Calculated properties

When a Ga atom (bonded to 4 O; 2.51 Å from the defect) at interstitial H (charge -1; as a hydroxyl; nearest metals Ga at 2.5 Å, Zn at 2.5 Å, Ga at 2.5 Å, Ga at 2.7 Å and Ga at 2.8 Å) in a-Ga-Zn-O (cation ratio Ga:Zn = 2:1) is calculated with HSE06 on r2SCAN geometries (remark: such values missed their lab check; a learned potential made the glass; metals trap two of the electrons), the ⁷¹Ga quadrupole coupling constant (C_Q) is -9.9 MHz.